DFT results

1. Ti5Si3 [P63/mcm]: r²SCAN ρ 4.38 g/cc, formation energy with respect to competing phases -37 meV per atom, E_coh per atom 5.48 eV/atom, DOS at the Fermi level 0.49 per eV per atom [observed: density = 4.3 g/cm³]
2. layered lithium chromite [R-3m, No. 166]: r2SCAN+U ρ 4.33 g/cc, formation energy with respect to competing phases -139 meV per atom
3. Zn3TeO6 [R-3]: r²SCAN ρ 6.22 g/cc, formation energy with respect to competing phases 28 meV per atom, E_coh per atom 3.80 eV/atom
4. Pb2TiO6 [Pbcn]: r2SCAN+rVV10 ρ 8.39 g/cc, formation energy with respect to competing phases 2 meV per atom, E_coh per atom 4.95 eV/atom
5. TiMo6S14Cl12 [R-3m]: r2SCAN+D4 ρ 3.10 g/cc, formation energy with respect to competing phases 7 meV per atom
6. K2Ba2Te3 [I213]: r2SCAN+rVV10 ρ 4.40 g/cc, formation energy with respect to competing phases 37 meV per atom, E_coh per atom 3.66 eV/atom
7. Th3Ga3CsTe3 [P-31m, No. 162]: r2SCAN+rVV10 ρ 7.06 g/cc, formation energy with respect to competing phases 33 meV per atom, E_coh per atom 4.74 eV/atom, DOS at the Fermi level 0.21 per eV per atom
8. chalcostibite CuSbS2 [Pnma]: rev-vdW-DF2 ρ 4.96 g/cc, formation energy with respect to competing phases 0 meV per atom [observed: density = 4.95 g/cm³ (chalcostibite, natural mineral)]